Simulation summary

film of NiGa on Si (100) by r2SCAN with HSE06 band edges (remark: this method failed a lab check: a barrier's change between two nitrides or other such compounds on Si or Ge) → electron barrier 0.488 eV, hole barrier 0.631 eV
(111)-oriented Cr₃FeAs₄ surface in P2/m by DFT (r2SCAN) → work function 4.87 eV